* YBC (space group P-6m2): HSE06 (remark: doubtful: the cell and its end members may not have kept one structure) mixing energy relative to YB2 and YC2 in the P6/mmm structure -109.8 meV/atom